First-principles data

compound, space group, case, functional, remark, result, experiment
Zr3Sb4, I4/mmm, -, DFT (PBEsol), -, electronic density of states near the Fermi level (within about 0.4 eV) 0.524 states/eV per atom, -
L12 TaRh3, Pm-3m, "Ti substituting for Rh, 1 in 24", DFT (r2SCAN), -, electronic density of states near the Fermi level (within about 0.4 eV) 0.564 states/eV per atom, -
A15 Nb3Al, Pm-3n, "Sb substituting for Al, 1 in 8", TM, -, electronic density of states near the Fermi level (within about 0.4 eV) 1.225 states/eV per atom, -
tetragonal FePt3Ni12, "I4/mmm, #139", -, DFT (r2SCAN), -, electronic density of states near the Fermi level (within about 0.4 eV) 0.952 states/eV per atom; spin polarization near the Fermi level -67.68 %; maximum local spin moment 3.262 μ_B, -
tetragonal NiCu2Zn3, "P4/mmm, #123", -, revTPSS, -, electronic density of states near the Fermi level (within about 0.4 eV) 0.340 states/eV per atom, -
rhombohedral Zr3CN, "R3m, #160", "Ti_Zr center (next to 3 N), sublattice concentration 1/21", DFT (r2SCAN), -, electronic density of states near the Fermi level (within about 0.4 eV) 0.445 states/eV per atom; spin polarization near the Fermi level -15.63 %; M_tot per cell 3.793 μ_B; maximum local spin moment 0.149 μ_B, -
monoclinic CrW5B8, "C2, #5", -, BEEF-vdW, -, electronic density of states near the Fermi level (within about 0.4 eV) 0.416 states/eV per atom; spin polarization near the Fermi level 2.84 %; maximum local spin moment 0.688 μ_B, -
tetragonal LaYAlGa, "I-4m2, #119", -, DFT (r2SCAN), -, "electronic density of states near the Fermi level (within about 0.4 eV) 0.435 states/eV per atom; E_mix (ref. LaYAl2 and LaYGa2, both Fm-3m) 11.23 meV per atom", -
tetragonal Ti3Rh4Ni, "P4/mmm, #123", -, DFT-LDA, "doubtful: the average over energy may be far from the value at the Fermi level itself, and can even change the other way", electronic density of states near the Fermi level (within about 0.4 eV) 0.956 states/eV per atom, -
monoclinic Zr4AsSe2S3, "C2/m, #12", -, DFT (r2SCAN), -, "electronic density of states near the Fermi level (within about 0.4 eV) 0.407 states/eV per atom; E_mix (ref. Zr4AsSe5 and Zr4AsS5, both C2/m) -8.825 meV per atom", -
tetragonal Ta3Nb4N7, "I4/mmm, #139", "B_N center (site 4 of 4), 14.3% B doping", optB88-vdW, -, electronic density of states near the Fermi level (within about 0.4 eV) 0.398 states/eV per atom, -
Y6Ge2BiTe3, C2/m, "neutral Bi-on-Ge antisite, 36-atom cell", DFT (r2SCAN), -, electronic density of states near the Fermi level (within about 0.4 eV) 0.263 states/eV per atom, -
rhombohedral Ti4V3C3N4, "R3m, #160", "Sn_Ti center (site 1 of 4), 25% Sn doping", AM05, -, electronic density of states near the Fermi level (within about 0.4 eV) 0.469 states/eV per atom, -
trigonal LaIrSbO6, "P312, #149", "O_i[0] center, cell size N_atoms = 27", hybrid DFT (HSE06), -, electronic density of states near the Fermi level (within about 0.4 eV) 0.001 states/eV per atom; M_tot per cell 3 μ_B; maximum local spin moment 0.566 μ_B, -
tetragonal RuCuCo2Al4, "I4/mmm, #139", "Cu_Ru[0] center, cell size N_atoms = 32", DFT (r2SCAN), -, electronic density of states near the Fermi level (within about 0.4 eV) 0.364 states/eV per atom, -
rhombohedral ferric oxide, "R-3c, #167", -, SOGGA, -, electronic density of states near the Fermi level (within about 0.4 eV) 0.828 states/eV per atom; spin polarization near the Fermi level -79.08 %; maximum local spin moment 0.946 μ_B, "ordered moment 4.9 μB (hematite, for Fe, bulk)"